{"formula": "lithium borohydride", "sg": "P4₂/nmc", "xc": "r²SCAN", "formation energy [eV/atom]": -0.34, "measured": "LiBH4 (Pnma): formation enthalpy = -184 kJ/mol, or -0.318 eV/atom (298 K)"}
{"formula": "LiAlO2", "sg": "Pna21", "xc": "r²SCAN", "formation energy [eV/atom]": -2.98, "measured": "LiAlO2 (phase not stated): formation enthalpy = -1188.7 kJ/mol (298 K)"}
{"formula": "C2H2NCl2", "sg": "C2/m", "xc": "r2SCAN+D4", "formation energy [eV/atom]": -0.06}
{"formula": "NaCrVF₆", "sg": "P312", "xc": "r2SCAN+U", "formation energy [eV/atom]": -3.04}
{"formula": "Hf₃WN₃", "sg": "P4/nmm", "xc": "r²SCAN", "formation energy [eV/atom]": -1.62}
{"formula": "Tm₄Nb₂O₁₁", "sg": "P1", "xc": "GGA-PBE", "formation energy [eV/atom]": -3.27}
{"formula": "RuPd2Be2", "sg": "I4/mmm", "xc": "r²SCAN", "formation energy [eV/atom]": -0.32}
{"formula": "Hf₄Ta₂O₁₃", "sg": "P-1", "xc": "HSE", "formation energy [eV/atom]": -3.35}
{"formula": "LiCrVO₄F", "sg": "P-1", "xc": "PBE+U", "formation energy [eV/atom]": -2.55}
{"formula": "Mn₂TiRuO₆", "sg": "P-1", "xc": "r2SCAN+U", "formation energy [eV/atom]": -2.18}
{"formula": "Tl2ZnTe2", "sg": "I-42d", "xc": "r2SCAN+rVV10", "formation energy [eV/atom]": -0.34}
{"formula": "Mg₆As₂O₁₁", "sg": "P-1", "xc": "GGA-PBE", "formation energy [eV/atom]": -2.12}
{"formula": "Cs₂Ag₂F₁₁", "sg": "Cm", "xc": "r²SCAN", "formation energy [eV/atom]": -1.55}
{"formula": "As2SeS2", "sg": "C2", "xc": "rev-vdW-DF2", "formation energy [eV/atom]": -0.14}
{"formula": "RbPt₄Sb₂", "sg": "Cmcm", "xc": "r2SCAN+rVV10", "formation energy [eV/atom]": -0.37}
{"formula": "U2Rh6B", "sg": "Fm-3m", "xc": "r²SCAN", "formation energy [eV/atom]": -0.74}